Simulation summary

DFT (r2SCAN) run on C11b MoSi₂ grain boundary (asymmetric, 70°, planes (1 -1 0)/(5 -1 -12)) finished: area-normalized excess volume = 0.16 Å, nearest-neighbor Si-Si distance (shortest) = 2.37 Å, d_min(Si-Mo) = 2.44 Å, nearest-neighbor Mo-Mo distance (shortest) = 2.69 Å
ωB97M-V//PBE0-D3(BJ) run on gas-phase reaction InCl(OiPr)2 → InCl(OiPr) + OiPr (remark: not checked against measurements) finished: ΔH_diss(298 K) of the bond = 296.4 kJ mol⁻¹, ΔGr at 298 K and 1 bar = 238 kJ mol⁻¹, ΔGr at 500 K and 1 bar = 196 kJ mol⁻¹, ΔGr at 700 K and 1 bar = 154 kJ mol⁻¹
rev-vdW-DF2//r2SCAN+rVV10 run on non-crystalline TiO₂ with 4.1 surface OH groups per square nanometer, reaction C2H3O2* + H2 → AcOH + H* at a full inhibitor layer of acetic acid (bound by AcOH + OH* → C2H3O2* + H2O; 4.1 per nm²), in-plane cell area 1.46 nm² (remark: r2SCAN+rVV10 missed its lab check on layers' densities and losses; a higher saddle may lie on the way; one patch of a glass that a learned potential made) finished: activation energy Ea referenced to the adsorbed state = 1.67 eV, apparent activation energy relative to the separated reactants = 1.59 eV
LDA on r2SCAN+rVV10 geometries run on free-standing (111) slab of polar orthorhombic (Pca21) ZrO₂ with 5 cation layers, polar axis along c, 4 O per surface replaced by 2 F each, per 46 Å² cell (remark: not checked against measurements; includes the effect of the field from its faces' net charge) finished: surface excess energy per unit area, averaged over the top and bottom surfaces and referenced to the crystal and free HF and H₂O at 0 K = -0.990 J/m2, relative energy (references: monoclinic P21/c bulk, free HF and free H₂O, 0 K) = -242.6 meV per cation, reaction energy relative to the bare film per O replaced by 2 F, consuming HF and releasing H₂O (negative if favorable) = -1.802 eV
hybrid DFT (HSE06) run on Na and Ga co-doped wurtzite ZnO (4.17% and 4.17% of cation sites, respectively), relaxed lattice parameters and positions (zero stress), one Zn₄₄Na₂Ga₂O₄₈ SQS, no configurational averaging (remark: not checked against measurements) finished: a-axis lattice parameter = 3.259 Å, c-axis lattice parameter = 5.231 Å
r2SCAN+rVV10 run on non-crystalline SiCN hydrogenated to 21 at.% H (cell formula Si₄₆N₃₂C₂₆H₂₈), reaction Si-C + NH3 → Si-NH2 + H-C of one molecule with one Si-C bond, at one 1.91 Å bond picked as typical, with the attacked Si bonded to 2 N and 2 C, and the leaving C to 4 Si at angles of 98°, 118° and 137° to the bond, at the transition state (remark: the glass is a bond-switching model) finished: wavenumber of the imaginary mode with the remaining glass immobilised = 579 cm-1, d(Si–C) between the attacked and leaving atoms = 2.47 Å, r(Si_attacked–N_molecule) = 1.84 Å, distance between the attacking molecule's nitrogen and the transferring hydrogen = 1.45 Å, distance between the leaving C and the transferred H = 1.16 Å
DFT (r2SCAN) run on amorphous multicomponent oxide with In, Ga and Zn cations in a mole ratio of 1:1:4, O atom (bonded to 4 Zn; 3.23 Å from the defect) at an O vacancy (charge 0; the missing O was bonded to 4 Zn; nearest metals Zn at 1.5 Å, Zn at 1.8 Å, Zn at 1.9 Å, Zn at 3.2 Å and Zn at 3.3 Å) (remark: not checked against measurements; a learned potential made the glass; with the core hole its sign may differ) finished: initial-state oxygen 1s core-electron binding energy minus its mean value in the film without defects = -0.10 eV, initial-state contribution to the O 1s binding energy shift, referenced to the same atom with no defect present = -0.07 eV
LAK on r2SCAN geometries run on a-In₂O₃, O atom (bonded to 3 In; 2.67 Å from the defect) at an O vacancy (charge +2; the missing O was bonded to 4 In; nearest metals In at 2.3 Å, In at 2.5 Å, In at 2.5 Å, In at 2.6 Å and In at 3.1 Å) (remark: such values missed their lab check; a learned potential made the glass) finished: ¹⁷O QCC (C_Q) = 3.79 MHz
r2SCAN with spin–orbit coupling run on ZrCuGe [Pnma], r2SCAN structure, axes b < a < c finished: ballistic conductance per unit area across the (001) plane = 0.310 ×10¹⁵ S/m², ballistic conductance per unit area across the (100) plane = 0.452 ×10¹⁵ S/m², ballistic conductance per unit area across the (010) plane = 0.335 ×10¹⁵ S/m², ballistic conductance per unit area across the (110) plane = 0.360 ×10¹⁵ S/m², ballistic conductance per unit area across the (101) plane = 0.420 ×10¹⁵ S/m², ballistic conductance per unit area across the (011) plane = 0.333 ×10¹⁵ S/m²
r2SCAN-D4//ωB97X-D3(BJ) run on OCH₃⁻ formation from CHF₂OCH₃ by gas-phase DEA with loss of neutral CHF₂, parent molecule: difluoromethyl methyl ether (remark: not checked against measurements) finished: thermochemical reaction threshold ΔE(0 K) = 2.57 eV
DD-RSH-CAM run on wurtzite AlN [P63mc], Ba on Al's site (remark: this method missed its lab check on levels) finished: full width at half maximum of the emission band at room temperature for electron capture at charge 0 = 0.62 eV
r2SCAN ΔSCF on r2SCAN+rVV10 geometries run on clean RuAl(110) surface, I atom (in I3Ti; bonded to Ti, and to Al and 2 Ru of the surface) of reacted TiI4 (split into I3Ti (on Al and Ru) and I (on Al and Ru)), adsorbed at a surface density of 1.00 × 10¹⁴ per cm² (remark: not checked against measurements; other products may be lower) finished: core-level I 3d5/2 binding-energy shift (relative to I bonded to Ti in gaseous titanium tetraiodide, after adding the adsorbate-free surface's work function) = -1.56 eV, initial-state part of the I 3d5/2 shift (relative to I bonded to Ti in gaseous titanium tetraiodide, after adding the adsorbate-free surface's work function) = 0.74 eV, final-state (screening) part of the I 3d5/2 shift (relative to I bonded to Ti in gaseous titanium tetraiodide, after adding the adsorbate-free surface's work function) = -2.30 eV
r2SCAN ΔSCF on r2SCAN+rVV10 geometries run on clean TiN(100) surface, C atom (bonded to 3 H and C) of intact adsorbed EtCOOH, adsorbed at a surface density of 0.86 × 10¹⁴ per cm² (remark: not checked against measurements; at best metastable, as a reacted form is lower) finished: initial-state part of the C 1s shift (relative to C bonded to 3 H and C in gaseous EtCOOH, after adding the adsorbate-free surface's work function) = 0.27 eV
r2SCAN+rVV10 run on bare Ag(100) following bromine adsorption, 3.0 × 10¹⁴ cm⁻² Br added, removal of one surface atom as Ag(g), 1.33 nm² slab cell (remark: not checked against measurements; an upper bound) finished: energy of removal at the most favourable site found, using surface ligands where any are needed = 3.56 eV
hybrid DFT (HSE06) run on wurtzite GaN [P63mc], Fe on Ga's site, charge -1, spin 2, about Cs symmetry, nucleus: Ga with 4 N at 1.90 to 1.97 Å, 3.18 Å from the atom with the most spin (remark: the isotropic part lacks core polarization) finished: ⁶⁹Ga A-tensor eigenvalue of least magnitude = 7.14 MHz, ⁶⁹Ga principal hyperfine coupling constant (second largest in magnitude) = 8.18 MHz, ⁶⁹Ga A-tensor eigenvalue of largest magnitude = 9.79 MHz
RPBE run on Al adatom at a close-packed step edge on Al(100) (remark: the same calculation in r2SCAN+rVV10 missed its lab check on metal adatoms) finished: ΔE_ads at the bottom of the step, from the free atom (negative for exothermic adsorption) = -2.924 eV